r2SCAN run on K2Nb6P3S6 [P-62m] finished: rigidity modulus = 43 GPa, modulus of elasticity in tension = 108 GPa